Calculated properties

HSEsol gives Nd3AlS6 (Cmc21) (remark: 4f moments left out) a net magnetic moment μ of 0.0 μ_B/atom.
r2SCAN meta-GGA gives HfTe2O6 (C2/m) a net magnetic moment μ of 0.0 μ_B/atom.
r2SCAN+rVV10 predicts that CsTlAg2I4 (P4/mcc) has a net magnetic moment μ of 0.0 μ_B/atom.
r2SCAN meta-GGA gives Lu3Ga2Al3O12 (Ia-3d) a net magnetic moment μ of 0.0 μ_B/atom.
r2SCAN meta-GGA gives CaRuO4 (Pbcn) a net magnetic moment μ of 0.0 μ_B/atom.
r2SCAN+D4 predicts that Hf4C2NCl2 (P-3m1) has a net magnetic moment μ of 0.0 μ_B/atom.
r2SCAN meta-GGA gives Mn3Al2Si4 (I4/mmm) (remark: the magnetic order is undecided) a net magnetic moment μ of 0.1 μ_B/atom.
r2SCAN meta-GGA predicts that CaMgAl4C4 (P2/m) has a net magnetic moment μ of 0.0 μ_B/atom.
r2SCAN meta-GGA gives Ti5CN4 (I4/m) a net magnetic moment μ of 0.0 μ_B/atom.
r2SCAN+U predicts that Na2NiSnO4 (P2/m) has a net magnetic moment μ of 0.0 μ_B/atom.
r2SCAN+rVV10 gives ZnGa2SiN4 (I-42m) a net magnetic moment μ of 0.0 μ_B/atom.
r2SCAN+rVV10 gives Cd2Ga4GeAs4Se4 (I-4m2) a net magnetic moment μ of 0.0 μ_B/atom.